We ran r2SCAN on Ba4AgCu3S4F4(108) surface in P4/nmm and found that its E_surf is 0.46 J m-2.

When ZrAlSi(010) surface in Cmcm is calculated with r2SCAN, the E_surf is 1.23 J m-2.

We ran r2SCAN on CaGe2O5(110) surface in P-1 and found that its E_surf is 0.68 J m-2.

When Zr8ZnAl5(001) surface in Cmmm is calculated with r2SCAN, the E_surf is 2.02 J m-2.